| formula | theory | result |
|---|---|---|
| cubic CdSe(110)/cubic Mg3NF3(100) interface | r²SCAN+rVV10 with HSE06 band edges | Ev(CdSe) - Ev(Mg3NF3) 1.31 eV; Ec(CdSe) - Ec(Mg3NF3) -2.79 eV |
| cubic CaO(100)/orthorhombic La3TaO7(100) interface | r²SCAN+rVV10 with HSE06 band edges | Ev(CaO) - Ev(La3TaO7) -0.0884 eV; Ec(CaO) - Ec(La3TaO7) 0.296 eV |